Task: estimate the r²SCAN + Landauer transport result for Cl at the Σ7 (321) symmetric tilt boundary with a [-111] tilt axis in bcc molybdenum (interstitial, 2.69 solute atoms per nm²) (remark: this method missed its lab check on pure metals' clean boundaries; may not be converged).
Answer: segregation-induced change in GB specific resistance 0.354 fΩ m², resistance-area product 1.12 fΩ m², average electron reflection coefficient 57.1 % and Landauer conductance per unit area 0.5100 ×10¹⁵ S/m²